Simulation summary

r²SCAN+rVV10 run on LaH2Br in R-3m, no. 166 finished: heat of formation = -1.4 eV per atom
SCAN run on InBi2 in P6/mmm, no. 191 finished: near-Fermi-level density of states (DOS, window half-width ≈ 0.2 eV) = 0.493 states/eV per atom